Calculated properties

CaSn3S4 in Cmmm
functional: r2SCAN meta-GGA
electric field gradient asymmetry η at the calcium nucleus: 0.41

TaRuRhPt in Pmmm
functional: r2SCAN meta-GGA
electric field gradient asymmetry η at the rhodium nucleus: 0.27
zz component of the Pt electric-field-gradient tensor in its principal axis system: 4.98 ×10²¹ V/m²
electric field gradient asymmetry η at the platinum nucleus: 0.07

TiAu4 in Immm
functional: r2SCAN meta-GGA
electric field gradient asymmetry η at the titanium nucleus: 0.16

MnFePt2 in Cmmm
functional: r2SCAN meta-GGA
electric field gradient asymmetry η at the iron nucleus: 0.13

CrPd8Pt2 in C2/m
functional: r2SCAN meta-GGA
electric field gradient asymmetry η at the chromium nucleus: 0.04
zz component of the Pt electric-field-gradient tensor in its principal axis system: -3.01 ×10²¹ V/m²
electric field gradient asymmetry η at the platinum nucleus: 0.06

VRhPt in Cmcm
functional: r2SCAN meta-GGA
electric field gradient asymmetry η at the rhodium nucleus: 0.34

LiMgIrO4 in Imma
functional: r2SCAN meta-GGA
electric field gradient asymmetry η at the lithium nucleus: 0.04

CoIr3 in C2/m
functional: r2SCAN meta-GGA
electric field gradient asymmetry η at the cobalt nucleus: 0.13

Ta2IrPd6 in C2/m
functional: r2SCAN meta-GGA
electric field gradient asymmetry η at the tantalum nucleus: 0.04
max. NQR freq. (Ta): 43.7 MHz
zz component of the Ir electric-field-gradient tensor in its principal axis system: -17.0 ×10²¹ V/m²
electric field gradient asymmetry η at the iridium nucleus: 0.37

Zr3RhPt2ZnAl2 in Amm2
functional: r2SCAN meta-GGA
electric field gradient asymmetry η at the aluminum nucleus: 0.27

Rh2Pt8Zn in C2/m
functional: r2SCAN meta-GGA
electric field gradient asymmetry η at the rhodium nucleus: 0.10

Fe2Pd5Pt4 in P2/m
functional: r2SCAN meta-GGA
electric field gradient asymmetry η at the iron nucleus: 0.08

La6MgAg in I4/mmm
functional: r2SCAN meta-GGA
electric field gradient asymmetry η at the magnesium nucleus: 0.00

CaLaPtSi3 in Fmmm
functional: r2SCAN meta-GGA
electric field gradient asymmetry η at the lanthanum nucleus: 0.10

V2Rh2Au in P4/mbm, 197Au Mössbauer spectrum
functional: r2SCAN meta-GGA
electric field gradient asymmetry η at the gold nucleus: 0.00

Pt3SnBi2 in Cmcm
functional: r2SCAN meta-GGA
electric field gradient asymmetry η at the bismuth nucleus: 0.62

AgAuSnSe4 in Imma
functional: r2SCAN+rVV10
electric field gradient asymmetry η at the silver nucleus: 0.05
zz component of the Au electric-field-gradient tensor in its principal axis system: 6.47 ×10²¹ V/m²
electric field gradient asymmetry η at the gold nucleus: 0.36
unsigned quadrupole coupling constant (QCC) of Au: 85.6 MHz
max. NQR freq. (Au): 43.7 MHz

Ca2CoRh2Ir2B4 in Fmmm
functional: r2SCAN meta-GGA
electric field gradient asymmetry η at the rhodium nucleus: 0.15
zz component of the Ir electric-field-gradient tensor in its principal axis system: 31.8 ×10²¹ V/m²
electric field gradient asymmetry η at the iridium nucleus: 0.41

Y4GaSn in C2/c, 119Sn Mössbauer spectrum
functional: r2SCAN meta-GGA
electric field gradient asymmetry η at the tin nucleus: 0.17

PdAuTe4 in P2/m
functional: r2SCAN+rVV10
electric field gradient asymmetry η at the palladium nucleus: 0.21
zz component of the Au electric-field-gradient tensor in its principal axis system: 21.0 ×10²¹ V/m²
electric field gradient asymmetry η at the gold nucleus: 0.34

RhIrPt6 in C2/m
functional: r2SCAN meta-GGA
electric field gradient asymmetry η at the rhodium nucleus: 0.87
zz component of the Ir electric-field-gradient tensor in its principal axis system: -0.93 ×10²¹ V/m²
electric field gradient asymmetry η at the iridium nucleus: 0.28
unsigned quadrupole coupling constant (QCC) of Ir: 18.3 MHz
max. NQR freq. (Ir): 9.29 MHz

Ni14PdPt in Amm2
functional: r2SCAN meta-GGA
electric field gradient asymmetry η at the palladium nucleus: 0.23
zz component of the Pt electric-field-gradient tensor in its principal axis system: -3.23 ×10²¹ V/m²
electric field gradient asymmetry η at the platinum nucleus: 0.42

Ca3Au3Si in C2/m
functional: r2SCAN meta-GGA
electric field gradient asymmetry η at the silicon nucleus: 0.10

BaSrCa2Rh in P4/mmm
functional: r2SCAN meta-GGA
electric field gradient asymmetry η at the calcium nucleus: 0.05

Co2Rh2IrPt2 in C2/m
functional: r2SCAN meta-GGA
electric field gradient asymmetry η at the rhodium nucleus: 0.84

Co2Ir in Immm
functional: r2SCAN meta-GGA
electric field gradient asymmetry η at the cobalt nucleus: 0.20
zz component of the Ir electric-field-gradient tensor in its principal axis system: -8.78 ×10²¹ V/m²
electric field gradient asymmetry η at the iridium nucleus: 0.47

La3PdAu2Hg2In in Amm2
functional: r2SCAN meta-GGA
electric field gradient asymmetry η at the palladium nucleus: 0.03
zz component of the Au electric-field-gradient tensor in its principal axis system: 29.4 ×10²¹ V/m²
electric field gradient asymmetry η at the gold nucleus: 0.36

AgTa2Se2S4 in C2/m
functional: r2SCAN+rVV10
electric field gradient asymmetry η at the silver nucleus: 0.03
electric field gradient asymmetry η at the tantalum nucleus: 0.98

CaRhIrP2 in C2/m
functional: r2SCAN meta-GGA
electric field gradient asymmetry η at the rhodium nucleus: 0.27

La3Ir2In4 in P-6
functional: r2SCAN meta-GGA
electric field gradient asymmetry η at the lanthanum nucleus: 0.39

Pt2MnAl in I4/mmm
functional: r2SCAN meta-GGA
electric field gradient asymmetry η at the aluminum nucleus: 0.00
unsigned quadrupole coupling constant (QCC) of Al: 0.147 MHz
max. NQR freq. (Al): 0.044 MHz

NiPtCu in Imm2
functional: r2SCAN meta-GGA
electric field gradient asymmetry η at the nickel nucleus: 0.79
zz component of the Pt electric-field-gradient tensor in its principal axis system: -10.8 ×10²¹ V/m²
electric field gradient asymmetry η at the platinum nucleus: 0.37